According to r2SCAN, Cu2HfSi2 in P-3m1, no. 164 has a formation energy from the elements of -0.20 eV atom⁻¹.